We ran PBEsol on a (112̄0)-oriented surface of NiRu₂ [P3̄m1] (t_film = 6.6 Å) and found that its surface formation energy is 2.91 J/m².
When a neutral Zn-site vacancy (next to 3 S and 1 Se) in SSeTeZn₃ [P3m1] (cell size N_atoms = 36) is calculated with r²SCAN (remark: doubtful: the moment doesn't fit the electron count, so bands are partly filled on this k-mesh), the total spin magnetic moment of the cell is 1.189 Bohr magnetons and the highest spin moment of any atom is 0.169 Bohr magnetons.
We ran PET-MAD-S 1.6+D3(BJ) (machine-learned potential) on a (010)-oriented surface of C₂Ca-II [C2/c] (t_film = 8.2 Å) and found that its surface formation energy is 1.07 J/m².
When Hf₂N₅TiVZr [Imm2] is calculated with PET-OMat-S (machine-learned potential), the Voigt–Reuss–Hill shear modulus is 98.10 GPa, the E_VRH is 259.2 GPa, the highest Γ-point phonon frequency of the simulation cell is 559.2 cm-1, the enthalpy of mixing ΔH_mix from the Immm end members Hf₂Zr₂TiN₅ and Hf₂V₂TiN₅ is 6.192 meV/atom, the Voigt-Reuss-Hill Poisson ratio ν_VRH is 0.321 and the longitudinal sound speed in the polycrystalline material is 6.297 km s⁻¹.
When S on the P site (site 2 of 3) in AsGa₆P₃Sb₂ [Pm] (sublattice concentration 1/6) is calculated with PBE, the calculated energy gap between occupied and unoccupied states is 0.000 eV.
When CdPbSTe [R3m] is calculated with r²SCAN, the length of lattice vector a is 4.253 Å and the c-axis lattice parameter is 20.81 Å.
When a 2D slab of molysite (Cl₃Fe) (3 monolayers) is calculated with rVV10 (remark: not the ground state), the cleavage energy Ecl is 0.27 J/m².
When a sheet of MgBrI [P3m1] (1 layer) is calculated with LDA, the EA is 2.84 eV.
When a 2D slab of BiSb₃Se₃Te₃ [Cm] (2 monolayers) is calculated with HSE06 (remark: doubtful), the EA is 4.91 eV.
We ran PBE on neutral H in an interstitial position in GeHfO₄ [Cmmm] (24-atom host supercell, chemical potentials taken from the elemental phases) (remark: doubtful: it includes the strain energy of another functional's geometry) and found that its defect formation energy is 0.82 eV.
We ran HSEsol on a (110)-oriented surface of As₂In₃P [C222₁] (t_film = 11.4 Å) and found that its valence band maximum below the vacuum level is 5.35 eV.
When a (001)-oriented surface of Au₂Ti [I4/mmm] (t_film = 12.7 Å) is calculated with PBEsol, the net magnetization is 0.10 μ_B/atom.